Calculated properties

DFT (r2SCAN) predicts that a (112̄0)-oriented surface of ScKO₂ (P6₃/mmc) (4.8 Å film) has a CBM depth below vacuum of 0.94 eV. DFT (r2SCAN) predicts that the (100) surface of BeZn3S4 (I-42m) (5.2 Å film) has a CBM depth below vacuum of 5.16 eV. DFT (r2SCAN) gives the (11-20) surface of KZnSb (P63/mmc) (4.5 Å film) a CBM depth below vacuum of 2.12 eV. HISS+SOC predicts that a (010)-oriented surface of NbAgCs₂S₄ (Fddd) (10.6 Å film) has a CBM depth below vacuum of 2.79 eV. EV93 gives the (110) surface of Li3SbO4 (P2/c) (7.6 Å film) a CBM depth below vacuum of 2.27 eV. hybrid DFT (HSE06) gives a (001)-oriented surface of BeCsF₃ (P2₁2₁2₁) (19.4 Å film) a CBM depth below vacuum of 0.46 eV. DFT (PBEsol) gives a (111)-oriented surface of antifluorite magnesium germanide (Fm3̄m) (3.7 Å film) a CBM depth below vacuum of 2.90 eV. DFT (PBEsol) predicts that a (112̄0)-oriented surface of Ga₂NAs (R3m) (3.6 Å film) has a CBM depth below vacuum of 3.45 eV. DFT (r2SCAN) gives a (010)-oriented surface of KRbC₂ (Pnma) (8.6 Å film) a CBM depth below vacuum of 0.50 eV. r2SCAN+rVV10 gives a sheet of CaGe2As2 (R-3m) (3 layers) a CBM depth below vacuum of 3.81 eV. DFT (PBEsol) gives a (010)-oriented surface of germanium dioxide (Cc) (4.5 Å film) a CBM depth below vacuum of 4.73 eV. hybrid DFT (HSE06) predicts that a (112̄0)-oriented surface of GaYN₂ (P3m1) (5.3 Å film) has a CBM depth below vacuum of 2.24 eV.